formula & space group & case & functional & remark & true stress at 22.5% elongation [GPa] & true stress at 23.8% elongation [GPa] & true stress at 25% elongation [GPa] & true stress at 26.2% elongation [GPa] & true stress at 27.5% elongation [GPa] \\
\hline
Si & Fd-3m & under a constant hydrostatic pressure of 8 GPa, in tension along [100], other stresses relaxed, stress and strain counted from the hydrostatic state & DFT (r2SCAN) & past the first instability in r2SCAN & 33.4 & 33.7 & 33.5 & 32.7 & 31.5 \\